Compound  Case  Method  Zero-point energy [eV]
gaseous Ga(CH2tBu)Cl2  name: dichloro(neopentyl)gallium  ωB97X-D3(BJ)  4.167